{"compound": "monoclinic HfO2", "space_group": "P21/c", "system": "P on O's site, on the O site with 3 Hf neighbours at a mean 2.08 Å, net spin 0 μB at charge +1 and 1 μB at charge 0", "method": "r²SCAN + one-dimensional multiphonon theory with HSE06 coupling", "remark": "it has rearranged away from the named sites; a lower electronic state was found; one charge is never the lowest (negative U); the carrier changes its orbital on the way; from an extrapolated curve; near or past the s-wave limit, so it only shows fast capture; such values missed their lab check badly, and real capture can be far faster", "direct multiphonon capture cross-section at 300 K (electron capture at charge +1) [cm²]": 2.2e-13}
{"compound": "GaN (gallium nitride)", "system": "V_{Ga}-As_{N} pair, net spin moment: 1 μB for charge -2, 0 μB for charge -3", "method": "DD-r²SCAN + one-dimensional multiphonon theory with HSE06 coupling", "remark": "such values missed their lab check badly, and real capture can be far faster", "direct multiphonon capture cross-section at 300 K (electron capture at charge -2) [cm²]": 1.4e-18}